Calculated properties

When the (10-10) surface plane of F2HLi [R-3m] (5.2 Å film) is calculated with vdW-DF2, the CBM depth below vacuum is 2.73 eV.
We ran rev-vdW-DF2 on a 2D form of Ge4SSe3 [Cmc21] (1 layer) and found that its CBM depth below vacuum is 3.54 eV.
When a sheet of HfSe3 is calculated with DFT-r2SCAN, the CBM depth below vacuum is 4.78 eV.
We ran DFT-r2SCAN on the (110) surface plane of BaCoO5Ta [C2/c] (10.6 Å film) and found that its CBM depth below vacuum is 3.55 eV.
When a 2D form of AcBrFI is calculated with vdW-DF2 (remark: doubtful), the CBM depth below vacuum is 3.29 eV.
We ran DFT (LDA) on the (311) surface plane of antifluorite lithium oxide (9.7 Å film) and found that its CBM depth below vacuum is 1.76 eV.
We ran vdW-DF2 on the (11-20) surface plane of lead hafnate [R-3] (8.5 Å film) and found that its CBM depth below vacuum is 3.27 eV.
When the (010) surface plane of CsF3Na2 [Immm] (6.9 Å film) is calculated with r2SCAN+SOC, the CBM depth below vacuum is 0.62 eV.